Mg and Si co-doped wurtzite AlN (16.7% and 16.7% of cation sites, respectively), (0001) thin film under +2% biaxial strain, one quasirandom Al$_{32}$Mg$_8$Si$_8$N$_{48}$ supercell
functional: r2SCAN+rVV10
remark: this method missed its lab check
electronic dielectric constant in the basal plane: 4.30
high-frequency relative permittivity ε$_∞$ along c: 4.44

wurtzite Al$_{0.75}$Sc$_{0.25}$N alloyed with La at 8.33% of the cation sites, unstressed, disorder represented by a single Al$_{32}$Sc$_{12}$La$_4$N$_{48}$ quasirandom cell
functional: DFT-PBEsol
remark: the same calculation in r2SCAN+rVV10 missed its lab check
electronic dielectric constant in the basal plane: 5.78
high-frequency relative permittivity ε$_∞$ along c: 5.96

Mg and Ti co-doped wurtzite AlN (16.7% and 16.7% of cation sites, respectively), (0001) thin film under 0% biaxial strain, one quasirandom Al$_{32}$Mg$_8$Ti$_8$N$_{48}$ supercell
functional: DFT (r2SCAN)
remark: the same calculation in r2SCAN+rVV10 missed its lab check
electronic dielectric constant in the basal plane: 4.93
high-frequency relative permittivity ε$_∞$ along c: 5.23

wurtzite GaN with Zn on 4.17% of the cation sites and Ge on 4.17% of the cation sites, stress-free, one quasi-random Ga44Zn2Ge2N48 cell
functional: hybrid DFT (HSE06)
remark: the same calculation in r2SCAN+rVV10 missed its lab check
electronic dielectric constant in the basal plane: 5.11
high-frequency relative permittivity ε$_∞$ along c: 5.25